Simulation summary

HSE06-D3(BJ)//r2SCAN+rVV10 run on a-SiO2 with an OH site density of 4.1 sites/nm², MoO2Br2 adsorbed on a full inhibitor layer of bis(dimethylamino)dimethylsilane (bound by SiMe2(NMe2)2 + H* → SiC4H12N* + C2H7N; 2.1 per nm²), less one molecule per cell,, 1.45 nm² supercell (remark: not checked against measurements; one patch of a glass that a learned potential made; the reference layer relaxed to a lower form; the slab has a lower form) finished: energy change on adsorption of the intact molecule (negative if bound) = -0.79 eV
r2SCAN+rVV10//rev-vdW-DF2 run on the reaction Ru(Me-amd)2(CO)2* → Ru(CH3NC(CH3)NCH2)(Me-amd)(CO)2* + H* on Ru(0001) precovered with 10.1 H per nm², 1.59 nm² cell, Me-amd: N,N'-dimethylacetamidinate (remark: the same calculation in rev-vdW-DF2 missed its lab check on clean surfaces' barriers; the search may have missed a lower arrangement of the layer; it binds differently on the clean surface) finished: ΔEa,app (covered − clean), with gas-phase reference states = 0.92 eV
r2SCAN+rVV10 run on clean RuAl(110) slab, surface Ru atom (bonded to 6 Al and 4 Ru, and to S of the adsorbate; 0.1 Å above the adsorbate-free surface's top heavy atom) beside reacted MeSH (split into CH3S (on Ru) and H (on Ru)), coverage 1.00 × 10¹⁴ cm⁻² (remark: other products may be lower) finished: Ru-Al bond length (min) = 2.57 angstrom, max. Ru-Al bond distance = 2.71 angstrom, length of the shortest ruthenium–ruthenium bond = 2.95 angstrom, longest Ru-Ru bond distance = 3.09 angstrom, Ru(surface)-S(adsorbate) bond distance = 2.29 angstrom
r²SCAN run on amorphous multicomponent oxide with In, Ga and Zn cations in a mole ratio of 1:1:2, O atom (bonded to 3 In and 1 Zn; 3.55 Å from the defect) at interstitial H (charge -1; as a hydroxyl; nearest metals Zn at 2.3 Å, In at 2.5 Å, In at 2.8 Å, Zn at 2.8 Å and Ga at 3.1 Å) (remark: not checked against measurements; a learned potential made the glass; it may ionize in a larger cell; metals trap two of the electrons, and in HSE06 such forms are almost never as stable as charge +1; includes a lasting rearrangement of the glass; without the cell's charged background, about 0.2 eV higher per unit of positive charge; with the core hole its sign may differ) finished: initial-state O 1s core-level shift (CLS) from the mean O binding energy in the defect-free film = 0.35 eV, change in the atom's initial-state O 1s binding energy on introducing the defect = 0.50 eV
HSE06 on r2SCAN geometries run on amorphous multicomponent oxide with In, Ga and Zn cations in a mole ratio of 1:4:1, O atom (bonded to 3 Ga and 1 Zn; 3.11 Å from the defect) at an O vacancy holding one H (charge -1; as H on metal; the missing O was bonded to 1 In and 2 Ga; nearest metals Ga at 1.7 Å, In at 1.8 Å, Ga at 2.3 Å, Ga at 3.2 Å and Ga at 3.3 Å) (remark: such values missed their lab check; a learned potential made the glass; metals trap two of the electrons, and in HSE06 such forms are almost never as stable as charge +1) finished: C_Q(¹⁷O) = 2.58 MHz
r²SCAN run on bulk InP (F-43m) in which 1.56% of the indium sites are occupied by silicon (impurity density 3.1×10²⁰ cm⁻³), neutral dopants in a periodic supercell, lattice constants fixed at the undoped r2SCAN+rVV10 values, without SOC (remark: not checked against measurements) finished: n/ND = 1
r2SCAN+rVV10 run on (0001) surface of β-Si3N4 bearing 6.0 Si-H bonds and 6.0 NH groups per square nanometer, reaction N-H* + HfCl4 → N-HfCl3* + HCl, 1.50 nm² supercell finished: q_Bader of the reacting N atom at the transition state = -2.10 e, q_Bader of the reacting H atom at the transition state = 0.36 e, q_Bader of the reacting Hf atom at the transition state = 2.43 e, q_Bader of the reacting Cl atom at the transition state = -0.45 e
LAK on r2SCAN geometries run on amorphous InGaZnO4 of low density (5.24 g/cm³), Zn atom (with a share of the trapped electrons; neighbours O at 1.95, 2.01 and 2.05 Å; nearest metal In at 2.64 Å; 5.38 Å from the defect) at interstitial H (charge -1; as a hydroxyl; nearest metals Ga at 2.5 Å, In at 2.8 Å, Zn at 3.1 Å, Ga at 3.2 Å and Zn at 5.4 Å) (remark: such values missed their lab check; a learned potential made the glass; it may ionize in a larger cell; metals trap two of the electrons, and in HSE06 such forms are almost never as stable as charge +1; includes a lasting rearrangement of the glass) finished: electric quadrupole interaction constant C_Q(⁶⁷Zn) = 20.5 MHz, EFG asymmetry parameter η = 0.54
GGA-PBEsol run on wurtzite GaN with Lu on 16.7% of the cation sites, (0001) film at -2% biaxial strain, one quasi-random Ga40Lu8N48 cell, single domain (remark: the same calculation in r2SCAN+rVV10 missed its lab check) finished: effective d33 of a film clamped by its substrate, along the film normal = 2.35 pm/V
rev-vdW-DF2 run on NiI2 adsorbed on Al/Ni-terminated NiAl(110) finished: ΔE_ZPE upon adsorption = 0.03 eV, total net Bader charge summed over the adsorbate atoms = -1.07 e, ΔWF on adsorption, 0.94 nm² per adsorbate = -0.03 eV, ω_max of the adsorbate (harmonic) = 244 1/cm
r2SCAN with spin–orbit coupling + Boltzmann transport with a constant relaxation time run on Ga8Cu3Lu3 (Immm), r2SCAN-relaxed structure, a < b < c (remark: the same calculation in r2SCAN missed its lab check on Hall coefficients for a constant mean free path; the mean Hall coefficient's sign depends on the scattering that is assumed) finished: ordinary low-field Hall coefficient RH for B ∥ a at 295 K (negative for electrons) = 0.016 ×10⁻¹⁰ m³/C, ordinary RH at 295 K (H ∥ b, low-field limit, negative if electron-like) = -2.07 ×10⁻¹⁰ m³/C, ordinary Hall resistivity per unit field ρH/B at 295 K for weak B along c (negative for electron-like conduction) = 8.78 ×10⁻¹⁰ m³/C, direction-averaged initial slope dρ_H/dB of the ordinary Hall resistivity at 295 K (negative if electron-like) = 2.24 ×10⁻¹⁰ m³/C
GGA-PBEsol run on O-deficient monoclinic HfO2 (P21/c) with 1.56% of O sites vacant and uncompensated, Hf32O63 supercell in its lowest-energy orientation, clamped to the +2% biaxially strained (111) plane of the polar phase (remark: not checked against measurements) finished: mean static dielectric constant at fixed strain = 19.4, static permittivity normal to the film at fixed strain, with its long axis at about 55° to the film's normal, its twofold axis at about 55° to the film's normal and the normal within its obtuse angle = 20.2, one third of the trace of the optical dielectric tensor = 5.30, lowest eigenvalue of the clamped static dielectric tensor = 15.8, middle principal static relative permittivity at fixed strain = 20.8, largest eigenvalue of the static dielectric tensor at fixed strain = 21.5
ωB97M-V//ωB97X-D3(BJ) run on gaseous Ru(C2Me2)(CO)3, name: (2-butyne)tricarbonylruthenium (remark: not checked against measurements; far from the other functionals) finished: ionization energy (adiabatic) = 7.04 eV
ωB97M-V//ωB97X-D3(BJ) run on gas-phase EI fragmentation GeFCl3 + e⁻ → [GeFCl2]⁺ + Cl + 2e⁻ (remark: not checked against measurements) finished: 0 K thermochemical threshold energy = 12.72 eV
r2SCAN-D4//ωB97X-D3(BJ) run on dissociative electron capture by C2H3Cl in the gas phase giving CHCl + CH2⁻, parent molecule: chloroethylene (remark: not checked against measurements; a ground state's spin is unsure) finished: 0 K thermochemical threshold energy = 6.18 eV
PBE0-D3(BJ) run on gaseous PtF6 (remark: spin-orbit coupling is treated only roughly) finished: shortest centre–ligand Pt–F bond length = 1.824 angstrom, upper end of the range of central Pt to ligand F distances = 1.853 angstrom, partial charge on the central Pt from IAO population analysis = 2.44 e, Q_Bader of the central Pt = 2.61 e
RPBE//r2SCAN+rVV10 run on otherwise Cl-terminated Si(001)-(2×1), reaction SiHCl3(g) → SiHCl2* + Cl* (dissociative adsorption) at the two atoms of one dimer (bare Si and bare Si), 2.36 nm² surface cell (remark: r2SCAN+rVV10 missed its lab check on barriers) finished: Ea from the adsorbed state = 0.35 eV, ETS relative to separated reactants = 0.58 eV, reverse activation barrier Ea(rev) = 1.50 eV, overall activation energy, largest rise from any state to a later one = 0.58 eV
LC-ωPBE-D3(BJ)/SMD//B3LYP-D4 with no outer waters run on aqueous equilibrium [CrO2F3]⁻ + HF ⇌ [CrOF4(OH)]⁻ (remark: not checked against measurements, and ωB97M-V/SMD's mean absolute error on binding constants is 8.1 log units) finished: logarithm of the equilibrium constant (log_10 K) at 25 °C = -23.3
HSE06 run on O vacancy near the interface of HfO2 on SiO2 on Si(110), 2.2 Å into the amorphous SiO2 from interface 2, the first interface of SiO2 with HfO2, at a site bonded to 1 Hf + 1 Si (remark: one site in one model; this method missed its lab check) finished: effective correlation energy U for defect charge q = +1 = 0.35 eV
rev-vdW-DF2 run on dissociation of CH3C* into CH3* and C* on Ni-terminated δ-Ni2Si(100) (lattice parameters b < a < c) finished: r‡(C–C), breaking bond = 2.21 angstrom, abs(ν_imag) at the TS, rigid slab = 230 1/cm, net Bader charge of the adsorbate at the transition state = -1.01 e, ZPE difference between transition state and initial state = -0.06 eV
CCSD(T)//PBE0-D3(BJ) run on the gas-phase reaction TiCp2Cl2 + H2 → TiCpHCl2 + CpH (remark: not checked against measurements) finished: ΔH_rxn at 298 K = 125.5 kJ mol⁻¹
HSE06 on r2SCAN geometries run on amorphous Ga-Zn oxide (Ga:Zn = 1:5), Zn atom (neighbours O at 1.96, 1.99, 2.00 and 2.01 Å; nearest metal Zn at 2.80 Å; 3.87 Å from the defect) at an O vacancy (charge +1; the missing O was bonded to 4 Zn; nearest metals Zn at 1.5 Å, Zn at 2.0 Å, Zn at 2.0 Å, Zn at 2.9 Å and Zn at 3.5 Å) (remark: not checked against measurements; a learned potential made the glass; the isotropic part lacks core polarization; this form is never the stable one in HSE06) finished: Fermi contact term a_iso for ⁶⁷Zn = 6.1 MHz, zinc-67 principal hyperfine parameter A of smallest magnitude = 5.7 MHz, intermediate-magnitude principal component of the zinc-67 hyperfine interaction = 6.2 MHz, principal ⁶⁷Zn hyperfine coupling constant of largest magnitude = 6.2 MHz
LAK on r2SCAN geometries run on amorphous In-Zn oxide (In:Zn = 1:5), Zn atom (bonded to 4 O; 2.66 Å from the defect) at interstitial H (charge +1; as a hydroxyl; nearest metals Zn at 2.4 Å, Zn at 2.5 Å, Zn at 2.5 Å, Zn at 2.6 Å and Zn at 2.7 Å) (remark: such values missed their lab check; a learned potential made the glass; includes a lasting rearrangement of the glass) finished: electric quadrupole interaction constant C_Q(⁶⁷Zn) = 28.5 MHz
BEEF-vdW on rev-vdW-DF2 geometries run on clean (-111) surface of monoclinic HfO2, ordered monolayer of the thiol C2H6S (R-SH → RS* + H*, R = ethyl, H* on a surface anion) (remark: not checked against measurements; a small difference, which magnifies errors; at one density or more, protons moved, so the layer isn't quite the equation's product) finished: grafting energy per additional molecule between grafting densities of 2.29 and 4.58 nm⁻² (negative = favourable) = -0.6 eV